Within r2SCAN meta-GGA, Sn<sub>3</sub>Pb<sub>5</sub> in P-43m, cubic is found to have an a-axis length of 6.811 Å, a ρ<sub>calc</sub> of 7.316 g cm⁻³ and an average nearest-neighbour interatomic distance of 2.943 Å. LaCoP in I4<sub>1</sub>md, tetragonal ((001) in-plane biaxial strain of -1.6%) was studied in r2SCAN meta-GGA, where its a-axis length equals 4.010 Å, its cell parameter along the c axis equals 13.79 Å, its ρ<sub>calc</sub> equals 6.853 g cm⁻³, its average nearest-neighbour interatomic distance equals 2.534 Å, its shortest bond length from Co to its first coordination sphere equals 2.302 Å and its longest Co–neighbour distance in the first coordination sphere equals 2.318 Å.